| formula | symmetry | system | method | WF [eV] |
|---|---|---|---|---|
| intermetallic Zn₂InAl₂(100) surface | I4/mmm | 5.9 Å slab | DFT (LDA) | 4.53 |
| intermetallic TaSn₂(010) surface | Fddd | 4.9 Å slab | DFT-PBEsol | 4.14 |
| YIrSn | Pnma | (001) surface, 8.0 Å film | DFT-PBEsol | 3.44 |
| intermetallic Co₃PdNi₆(010) surface | P2₁/m | 3.5 Å slab | DFT-r2SCAN | 4.78 |
| full-Heusler AlAu₂Sc(110) surface | - | 9.2 Å slab | DFT-r2SCAN | 4.11 |
| intermetallic Sc₂AgGa(110) surface | P4/mmm | 11.7 Å slab | DFT-HSE06 | 3.75 |
| niobium gallium carbide Nb₂GaC | R-3m | (11-20) facet, 9.4 Å slab | mBEEF | 3.63 |
| Zr2TiGa2 | P4/mbm | (100) surface, 3.5 Å film | BEEF-vdW | 4.03 |
| intermetallic Ti₃Ni(001) surface | Cmcm | 4.1 Å slab | HSE12s | 3.88 |
| intermetallic NiTi(010) surface | Pnma | 4.1 Å slab | DFT-PBEsol | 4.36 |
| Sc5PSe4 | I4/m | (100) surface, 17.0 Å film | DFT (LDA) | 3.30 |
| calcium platinum germanide Ca₂Pt₂Ge | Fdd2 | (100) facet, 9.7 Å slab | DFT-PBEsol | 3.56 |